Formula, Space group, Case, Method, Remark, Result
SiC, P63mc, "N on Si's site at the C core of the basal 90° Shockley partial, 4H polytype, Burgers vector 1/3⟨1-100⟩, line along ⟨11-20⟩, glide plane (0001), core structure: glide set, with the double-period reconstruction, one defect per 12.3 Å of line", HSE06 on r2SCAN geometries, the same calculation in r2SCAN missed its lab check in Si, "binding energy to the dislocation (positive if they attract, Fermi level 0.49 eV above the valence band) 1.60 eV; binding energy to the dislocation (positive if they attract, Fermi level 2.91 eV above the valence band) 1.97 eV"
ZrN, Fm-3m, "Ar migration by the interstitial mechanism, at rest Ar takes a site of N and pushes that atom out, at the highest saddle for diffusion in three dimensions, Ar next to 4 N and 6 Zr, host N displaced off the lattice sites", DFT (r2SCAN), "rough, from a coarse k-mesh", relaxation volume 23.7 Å³
amorphous In2O3 (a-In2O3), -, "O atom (bonded to 3 In; 2.83 Å from the defect) at interstitial H (charge -1; as a hydroxyl; nearest metals In at 2.5 Å, In at 2.6 Å, In at 2.8 Å, In at 2.9 Å and In at 3.0 Å)", DFT (r2SCAN), "such values missed their lab check; a learned potential made the glass; it may ionize in a larger cell; metals trap two of the electrons, and in HSE06 such forms are almost never as stable as charge +1; includes a lasting rearrangement of the glass", quadrupole coupling C_Q of ¹⁷O 3.80 MHz; field-gradient asymmetry η 0.52
zinc-blende InAs, F-43m, "H on As's site, neutral, H relaxed off the site, like an interstitial beside a vacancy", PBEsol (partly with r2SCAN force constants) + T-matrix and Boltzmann transport, "the same calculation in r2SCAN missed its lab check; from a small supercell, whose images affect the defect strongly; the host's gap nearly or wholly closes in this functional; rough, as a distortion around the defect is nearly unstable", lattice thermal conductivity at 300 K (1e17 defects/cm³) 20.7 W/(m K); lattice thermal conductivity at 300 K (1e18 defects/cm³) 20.1 W/(m K); lattice thermal conductivity at 300 K (1e19 defects/cm³) 16.2 W/(m K); lattice thermal conductivity at 300 K (1e20 defects/cm³) 8.47 W/(m K); lattice thermal conductivity at 300 K (1e21 defects/cm³) 3.38 W/(m K)